First-principles data

Within PBEsol+SOC, Cu3NCl2I (Pm) is found to have a net moment of 0.12 μB per atom.